DFT results

HfAuIn2 (P4/mmm, no. 123) / r2SCAN meta-GGA / DOS at the Fermi level (SOC included): 0.39 per eV per atom
La6SnS4 (Cmcm, no. 63) / r2SCAN+rVV10 / DOS at the Fermi level (SOC included): 0.63 per eV per atom
W4BeB3 (Pmm2, no. 25) / r2SCAN meta-GGA / DOS at the Fermi level (SOC included): 0.35 per eV per atom / SOC-corrected cohesive energy: 6.95 eV atom⁻¹
LiSr2PtN2 (Pmmm, no. 47) / r2SCAN meta-GGA / DOS at the Fermi level (SOC included): 0.15 per eV per atom
Zr5Bi4 (I4/m, no. 87) / r2SCAN+rVV10 / DOS at the Fermi level (SOC included): 0.81 per eV per atom
Ti2Fe3Sn2 (R3m, no. 160) / r2SCAN meta-GGA / DOS at the Fermi level (SOC included): 0.70 per eV per atom
WCo5Pt6 (Cmmm, no. 65) / r2SCAN meta-GGA / DOS at the Fermi level (SOC included): 0.52 per eV per atom / SOC-corrected cohesive energy: 5.28 eV atom⁻¹
LaPt3Ga6 (P2_1/m, no. 11) / r2SCAN meta-GGA / DOS at the Fermi level (SOC included): 0.33 per eV per atom
Y2FeIrAl4 (Amm2, no. 38) / r2SCAN meta-GGA / DOS at the Fermi level (SOC included): 0.60 per eV per atom / SOC-corrected cohesive energy: 4.81 eV atom⁻¹
TaNb3Ga2B2 (P3m1, no. 156) / r2SCAN meta-GGA / DOS at the Fermi level (SOC included): 0.24 per eV per atom
YbC6 (P6_3/mmc, no. 194) / r2SCAN meta-GGA / DOS at the Fermi level (SOC included): 0.30 per eV per atom
HfTi4Te10 (P-3m1) / r2SCAN+rVV10 / DOS at the Fermi level (SOC included): 0.41 per eV per atom
Ba2Ir5B4 (Fmmm) / r2SCAN meta-GGA / DOS at the Fermi level (SOC included): 0.38 per eV per atom
TiTaW3 (Cm, no. 8) / r2SCAN meta-GGA / DOS at the Fermi level (SOC included): 0.74 per eV per atom / SOC-corrected cohesive energy: 7.04 eV atom⁻¹
SrAu2Sb2 (P2_1/m, no. 11) / r2SCAN+rVV10 / DOS at the Fermi level (SOC included): 0.26 per eV per atom
La5IrGe2 (Pnma, no. 62) / r2SCAN meta-GGA / DOS at the Fermi level (SOC included): 0.61 per eV per atom